Calculated properties

Co2Cu4Al (R3m) / DFT (PBEsol) / electronic density of states near the Fermi level (within about 0.2 eV): 0.646 states/eV per atom / spin polarization near E_F: -44.90 % / highest spin moment of any atom: 1.627 μB
CrPd8 (I4/mmm), spins alternating (101) planes / rVV10 / magnetization M: 0.00 μB/atom
Ca4AgPd3Zn2 (C2) / DFT (PBEsol) / formation enthalpy: -0.57 eV atom⁻¹
ordered Sc2Si0.5Ge0.5O5 (I-4m2), +3% shear strain between [110] and [001] / WC / computed minimum vertical band gap: 2.604 eV
Ir7In (Fm-3m) / RPA@r²SCAN / formation enthalpy: 0.00 eV atom⁻¹
MnZrF6 (R-3) / CHGNet 0.3.0 (machine-learned potential) / Voigt–Reuss–Hill shear modulus: 11.14 GPa / E_VRH: 21.61 GPa / stiffness matrix element C11: 21.48 GPa / stiffness matrix element C12: -11.33 GPa / stiffness matrix element C13: 5.69 GPa / stiffness matrix element C33: 33.65 GPa
Sc2GeSe (Pmmn) / DFT (PBEsol) / average volume per atom: 20.1 Å^3/atom
W4GaGeC2 (P-6m2) / DFT (PBEsol) / average volume per atom: 13.1 Å^3/atom
Mg4RhHg2Ag (R-3m) / SCAN / electronic density of states near the Fermi level (within about 0.2 eV): 0.314 states/eV per atom
GaNbO4 (P2/c) / DFT (PBEsol) / min. optical phonon freq. at Γ (imag. as negative): 135.7 cm^-1 / average high-frequency dielectric constant: 5.494 / directionally averaged long-wavelength refractive index: 2.344
C14H9I (Pnma) / r²SCAN+D3(BJ) (remark: without LO-TO splitting) / highest-frequency Γ mode without LO–TO splitting: 3195 cm^-1
Ce2N2Cl5 (Cmmm), at 2 GPa / OFR2 (remark: doubtful) / electronic density of states near the Fermi level (within about 0.2 eV): 1.069 states/eV per atom
KO3Br (P21/m) / TPSS (remark: doubtful: it includes the strain energy of another functional's geometry) / formation enthalpy: -0.58 eV atom⁻¹; vs expt.: KO3Br (R3m): formation enthalpy -0.746 eV/atom (single crystal, 298 K)
Y3Au2Ag3 (P-62m) / DFT (PBEsol) / electronic density of states near the Fermi level (within about 0.2 eV): 0.610 states/eV per atom
KTi2F7 (Cmmm) / HSE12s / highest spin moment of any atom: 0.811 μB
La2C2As4ClF (Pm) / PET-MAD-S 1.6 (machine-learned potential) / min. optical phonon freq. at Γ (imag. as negative): -52.81 cm^-1
Nb5Pb (Cmmm) / PET-MAD-S 1.6 (machine-learned potential) / formation enthalpy: 0.05 eV atom⁻¹
SrPb2Te3 (P-3m1) / WC / formation enthalpy: -0.80 eV atom⁻¹
ordered CdSnS1.5Te0.5 (Cm), on the lattice of Pb2Sn2S3Te / DFT (PBEsol) / directionally averaged hole effective mass (harmonic mean): 0.301 m₀ / median energy of optical excitations: 2.504 eV
dhcp Al (P63/mmc), +2.25% biaxial strain in the (0001) plane / MS2 / electronic density of states near the Fermi level (within about 0.2 eV): 0.392 states/eV per atom / average Fermi velocity: 13.04 10⁵ m/s / E_strained − E_unstrained: 7.168 meV per atom / average in-plane stress (tensile positive): 2.893 GPa
C4H14Br2CoN2O6 (P21/c) / HSE06 hybrid DFT (remark: doubtful) / directionally averaged hole effective mass (harmonic mean): 2.692 m₀
AuSn4InSb4 (P2), at 4.5 GPa / MGGAC / electronic density of states near the Fermi level (within about 0.2 eV): 0.441 states/eV per atom
HfZr2Ru4Ge2Si2 (Immm) / r²SCAN+D3(BJ) / formation enthalpy: -0.80 eV atom⁻¹
GdScPb (I4/mmm) / PET-OMat-S (machine-learned potential) / average volume per atom: 28.3 Å^3/atom